DFT results

At the GGA-PBE level, InAlS3 [R-3] shows a V/N of 20 Å³/atom.

According to SevenNet-0 (machine-learned potential), CoNiSi$_{4}$ [P4/mmm] has a V/N of 13 Å³/atom.